Computed values

r2SCAN+rVV10 gives a film of tetragonal AlInAs2(100) [zincblende (110)] on trigonal GeO2(10-11) a W_sep of 1.18 J/m2 and an interface dipole Δ of -0.39 eV.